{"formula": "cubic Cs₂AgSbBr₆", "xc": "r2SCAN", "r2SCAN gap without the coupling [eV]": 1.06, "experimental value": "band gap = 1.64 eV (double perovskite, indirect)"}
{"formula": "LaBi₃O₄Br₄", "sg": "Amm2", "xc": "r2SCAN", "r2SCAN gap without the coupling [eV]": 2.66}
{"formula": "KLi₂LaSb₂", "sg": "P3̄m1", "xc": "r2SCAN", "r2SCAN gap without the coupling [eV]": 1.00}
{"formula": "CeCdI6", "sg": "P-31m", "xc": "r2SCAN", "r2SCAN gap without the coupling [eV]": 0.75}
{"formula": "AgPS₄", "sg": "P1̄", "xc": "r2SCAN", "r2SCAN gap without the coupling [eV]": 0.55}
{"formula": "CaPb₂UO₆", "sg": "P2₁/c", "xc": "r2SCAN", "r2SCAN gap without the coupling [eV]": 1.91}
{"formula": "PbZrO₃", "sg": "Cm", "xc": "r2SCAN", "r2SCAN gap without the coupling [eV]": 3.09}
{"formula": "RhAsS", "sg": "Pca2₁", "xc": "r2SCAN", "r2SCAN gap without the coupling [eV]": 1.36, "experimental value": "RhAsS (phase not stated): band gap = 1.2 eV"}
{"formula": "Cu₃ScTe₃", "sg": "R3̄", "xc": "r2SCAN", "r2SCAN gap without the coupling [eV]": 0.61}
{"formula": "Ba₄BiAsI₂", "sg": "P2/m", "xc": "r2SCAN", "r2SCAN gap without the coupling [eV]": 1.03}
{"formula": "Ba8AuBi5", "sg": "I-4", "xc": "r2SCAN", "r2SCAN gap without the coupling [eV]": 0.81}
{"formula": "Sc₃TaO₇", "sg": "C222₁", "xc": "r2SCAN", "r2SCAN gap without the coupling [eV]": 3.97}